Simulation summary

r2SCAN gives the (100) surface of Rh2Pd in I4/mmm (4.0 Å film) a work function of 4.48 eV.
r2SCAN predicts that the (100) surface of SrScAs in P4/nmm (19.1 Å film) has a work function of 3.18 eV.
PBEsol predicts that the (11-20) surface of SrRhAs in P63/mmc (4.2 Å film) has a work function of 3.42 eV.
PBEsol predicts that a (100)-oriented tetragonal YCo2P2 surface in P4/nmm (film 5.8 angstroms in thickness) has a work function of 4.17 eV.
PBEsol predicts that a (100)-oriented tetragonal Zr2Co2Au surface in P4/mbm (film 3.4 angstroms in thickness) has a work function of 3.77 eV.
MS-PBEl predicts that a (110)-oriented CsCl-type neptunium arsenide surface in Pm-3m (film 7.3 angstroms in thickness) has a work function of 3.59 eV.
r2SCAN gives a (110)-oriented tetragonal Zr5RuFe4 surface in P4/mmm (film 8.9 angstroms in thickness) (remark: doubtful) a work function of 4.16 eV.
v2-sregTM gives a (010)-oriented orthorhombic IrCoNiAl3 surface in Amm2 (film 8.2 angstroms in thickness) (remark: doubtful) a work function of 4.92 eV.
r2SCAN+D4+SOC gives a (100)-oriented orthorhombic Sr2Au2Al surface in Fdd2 (film 5.4 angstroms in thickness) a work function of 2.83 eV.
LDA predicts that a (100)-oriented monoclinic Ag5Zn2Ga4 surface in C2/m (film 9.2 angstroms in thickness) has a work function of 4.62 eV.
r2SCAN gives a (100)-oriented orthorhombic IrGa2O6 surface in Pnnm (film 9.0 angstroms in thickness) a work function of 7.06 eV.
PBEsol predicts that a (100)-oriented tetragonal LaAuAgGe2 surface in I-4m2 (film 8.7 angstroms in thickness) has a work function of 3.83 eV.
r2SCAN+D3(BJ)-ATM predicts that a (11-20)-oriented hexagonal tantalum arsenide surface in P63/mmc (film 10.0 angstroms in thickness) has a work function of 4.41 eV.
BLYP gives a (110)-oriented β-platinum dioxide surface in Pnnm (film 12.7 angstroms in thickness) a work function of 6.42 eV.
r2SCAN+D3(BJ)-ATM gives a 2D sheet of Hf2NbTe6 a work function of 4.71 eV.
EV93 gives a (110)-oriented tetragonal SrY4Rh5 surface in P4/mmm (film 9.6 angstroms in thickness) a work function of 2.90 eV.
r2SCAN gives a (110)-oriented tetragonal VPt4 surface in I4/m (film 4.3 angstroms in thickness) a work function of 5.44 eV.
r2SCAN gives the (110) surface of Ca2LaCu in P4mm (5.1 Å film) a work function of 2.76 eV.
PBEsol+SOC gives a (111)-oriented cubic uranium trialuminide surface in Pm-3m (film 12.2 angstroms in thickness) (remark: not the ground state; doubtful) a work function of 3.71 eV.
HSE06 gives a (11-20)-oriented trigonal PtNi3Al6 surface in P3m1 (film 8.1 angstroms in thickness) a work function of 4.75 eV.
HISS gives a (10-10)-oriented rhombohedral W5Mo3 surface in R32 (film 8.2 angstroms in thickness) a work function of 4.51 eV.
HSE06 gives the (001) surface of V3Zn2N in P4132 (8.1 Å film) (remark: doubtful: the k-mesh, or the interpolation on it, may be too coarse) a work function of 4.05 eV.
HSE06 gives a (100)-oriented tetragonal MgLu2Ge2 surface in P4/mbm (film 7.1 angstroms in thickness) a work function of 3.28 eV.
LDA predicts that a (110)-oriented orthorhombic Ir3Ni surface in Pmmm (film 8.7 angstroms in thickness) has a work function of 5.43 eV.